| Crystal | Symmetry | System | Functional | Remark | Result |
|---|---|---|---|---|---|
| cesium hexafluoroosmate(V) (CsOsF6) | R-3m | - | B1WC | - | highest spin moment of any atom 2.269 μB |
| HfTiSSe3 | P3m1 | - | rVV10 | - | average DOS within approximately ±0.2 eV of the Fermi level 0.170 states/eV per atom; Voigt–Reuss–Hill shear modulus 23.50 GPa; Hill-averaged Young's modulus 58.25 GPa; elastic modulus C11 115.0 GPa; elastic modulus C12 26.01 GPa; elastic modulus C13 12.54 GPa |
| RhCr | P4/mmm | - | OFR2 | - | average DOS within approximately ±0.2 eV of the Fermi level 0.863 states/eV per atom; average Fermi velocity 4.330 10⁵ m/s |
| TeP2O6F2 | P-3 | +1% isotropic strain within the (0001) plane | SevenNet-0+D3(BJ) (machine-learned potential) | - | strain energy 0.239 meV per atom; average of the two in-plane principal stresses (tension taken as positive) 0.270 GPa |
| Ti3Zr3SiAs2 | P-62m | - | SevenNet-0 (machine-learned potential) | - | atomic volume 18.0 Å³ per atom |
| calcium fluorobromide (CaBrF) | F-43m | - | TM | doubtful: the cell and its end members may not have kept one structure | ΔH_mix relative to CaF2 (Fm-3m) and CaBr2 (Fm-3m) 317.2 meV per atom |
| SnHgCu2Se3Te | Cm | -1% isotropic strain within the (010) plane | PET-OMAD-S (machine-learned potential) | - | atomic volume 25.1 Å³ per atom |
| Al3InSb2Bi2 | Fmm2 | - | DFT-PBEsol | - | formation energy 0.00 eV/atom |